amorphous InGaZnO4 quenched at 270 K/ps, O atom (neighbours Ga at 1.84 Å (which has 4 O), Ga at 1.91 Å (5 O), Zn at 2.02 Å (5 O)), pristine structure from quench run 5, 1 eV line broadening, absolute energy scale set by the measured peak of ZnO / LAK with a full core hole on r2SCAN geometries (remark: not checked against measurements; a learned potential made the glass) / peak cross-section of the O K-edge absorption (1st of 3 peaks) 0.99 Mb / peak cross-section of the O K-edge absorption (2nd of 3 peaks) 0.73 Mb / peak cross-section of the O K-edge absorption (3rd of 3 peaks) 0.54 Mb